DFT results

Y3IrO6 (R-3, #148), at a temperature of 600 K by DFT (r2SCAN) -> lattice thermal conductivity 4.2 W/(m K), isotopically pure lattice thermal conductivity 4.2 W/(m K), lattice thermal conductivity in 100 nm grains 3.1 W/(m K), lattice thermal diffusivity 1.4 mm²/s, isochoric heat capacity 2.88 MJ/(m³ K), heat capacity weighted anharmonic linewidth percent of frequency 3.2
KPd2O3 (R-3m, #166), at a temperature of 300 K by DFT (r2SCAN) -> lattice thermal conductivity (a) 11 W/(m K), lattice thermal conductivity (b) 11 W/(m K), lattice thermal conductivity (c) 2.9 W/(m K)
PtSiSb (Pbca, #61), at a temperature of 600 K by DFT (r2SCAN) -> lattice thermal conductivity (a) 9.4 W/(m K), lattice thermal conductivity (b) 7.1 W/(m K), lattice thermal conductivity (c) 5.5 W/(m K)
SnF4 (I41/a), at 300 K by DFT (r2SCAN) -> lattice thermal conductivity (a) 3.8 W/(m K), lattice thermal conductivity (b) 3.8 W/(m K), lattice thermal conductivity (c) 5.2 W/(m K)